Calculated properties

Q: What does r2SCAN+rVV10 give for an MFM capacitor at 0 V (ferroelectric: Pca21 Hf0.5Zr0.5O2 (111), both electrodes: Rh (111)) (6 cation planes thick, ordered alloy, fcc Rh strained to fit the film, abrupt single-domain model, polarization counted from cubic fluorite, with 1/2 O added for each outermost cation at its top interface, at the top electrode) (remark: this method missed its lab check; includes any change in the interface's bonding)?
A: The change in electron barrier height on polarisation reversal (pointing away from the electrode minus towards it) is -0.19 eV and the effective screening length λ is -0.024 Å.

Task: estimate the PBEsol on r2SCAN+rVV10 geometries result for the Ru/o-Hf0.5Zr0.5O2/Ru stack in short circuit ((111)-oriented Pca2_1 film, (0001)-oriented metal) (6 cation planes thick, ordered alloy, hcp Ru strained to fit the film, abrupt single-domain model, polarization counted from cubic fluorite, with In in place of all the outermost cations and 1/2 O removed for each outermost cation at its top interface, at the top electrode) (remark: the same calculation in r2SCAN+rVV10 missed its lab check; includes any change in the interface's bonding).
Answer: change in electron barrier height on polarisation reversal (pointing away from the electrode minus towards it) -0.20 eV

Q: What does PBEsol on r2SCAN+rVV10 geometries give for FE Hf0.5Zr0.5O2(001) (Pca2_1) between Si-terminated CoSi2(001) plates with no voltage across them (8 cation planes thick, ordered alloy, fluorite-type CoSi2 strained to fit the film, abrupt single-domain model, polarization counted from cubic fluorite, with 1/2 O removed for each outermost cation at its top interface, at the bottom electrode) (remark: the same calculation in r2SCAN+rVV10 missed its lab check; the electrode is strained by up to 5.1%; includes any change in the interface's bonding)?
A: The change in electron barrier height on polarisation reversal (pointing away from the electrode minus towards it) is -0.11 eV.

Task: estimate the PBEsol with a finer k-mesh on r2SCAN+rVV10 geometries result for a shorted capacitor of wurtzite Al0.67Sc0.33N (0001) between Mo(110) electrodes (8 cation planes thick, ordered alloy with zigzag chains of the rarer cation, bcc Mo strained to fit the film, abrupt single-domain model, with 1/3 N removed for each outermost cation at its top interface, at the top electrode) (remark: the same calculation in r2SCAN+rVV10 missed its lab check; includes any change in the interface's bonding).
Answer: change in electron barrier height on polarisation reversal (pointing away from the electrode minus towards it) -0.16 eV

Q: What does PBEsol on r2SCAN+rVV10 geometries give for a shorted capacitor of polar (Pca21) HfO2 (001) between VO2-ended SrVO3(001) electrodes (8 cation planes thick, cubic perovskite SrVO3 strained to fit the film, abrupt single-domain model, polarization counted from cubic fluorite) (remark: the same calculation in r2SCAN+rVV10 missed its lab check; the electrode is strained by up to 7.2%; an electrode reconstructed; sensitive to spin; includes any change in the interface's bonding)?
A: The change in electron barrier height on polarisation reversal (pointing away from the electrode minus towards it) is -0.82 eV.

Task: estimate the PBEsol on r2SCAN+rVV10 geometries result for a PbZr0.5Ti0.5O3(001) thin-film capacitor (polar tetragonal P4mm phase) with Co-terminated CoAl(001) electrodes at zero bias (short circuit) (16 cation planes thick, ending in (Zr,Ti)O2 below and PbO above, ordered alloy, CsCl-type CoAl strained to fit the film, abrupt single-domain model, at the bottom electrode) (remark: the same calculation in r2SCAN+rVV10 missed its lab check; sensitive to spin; a band edge is near the Fermi level in r2SCAN+rVV10, so carriers may spill into the film; includes any change in the interface's bonding).
Answer: change in electron barrier height on polarisation reversal (pointing away from the electrode minus towards it) 1.10 eV

Task: estimate the LDA on r2SCAN+rVV10 geometries result for a shorted capacitor of polar (Pca21) ZrO2 (111) between Ru(0001) electrodes (6 cation planes thick, hcp Ru strained to fit the film, abrupt single-domain model, polarization counted from cubic fluorite, with 1/2 N added for each outermost cation at its top interface, at the top electrode) (remark: the same calculation in r2SCAN+rVV10 missed its lab check; includes any change in the interface's bonding).
Answer: change in electron barrier height on polarisation reversal (pointing away from the electrode minus towards it) -0.12 eV

Task: estimate the spin-polarized r2SCAN+rVV10 on geometries relaxed without spin result for a zero-bias junction of FE Hf0.5Zr0.5O2(001) (Pca2_1) with Ta-terminated TaN(111) on both sides (8 cation planes thick, ordered alloy, rock-salt TaN strained to fit the film, abrupt single-domain model, polarization counted from cubic fluorite, with 1/2 O removed and 1/2 N added for each outermost cation at its top interface, at the top electrode) (remark: the same calculation in r2SCAN+rVV10 missed its lab check; an electrode reconstructed; a band edge is near the Fermi level in r2SCAN+rVV10, so carriers may spill into the film; electrons in the film probably pin an interface's barrier; includes any change in the interface's bonding).
Answer: change in electron barrier height on polarisation reversal (pointing away from the electrode minus towards it) 1.17 eV